When the SiH3CH3 adsorbate on the Si termination of HfSi(210) (axis convention b < c < a) is calculated with rev-vdW-DF2, the shortest bond from adsorbate Si to surface Hf is 2.85 Å, the shortest bond from adsorbate H to surface Hf is 1.98 Å, the C-H bond length within the adsorbate is 1.10 Å, the C-Si bond length within the adsorbate is 1.89 Å and the longest Si-H bond length within the adsorbate is 1.66 Å.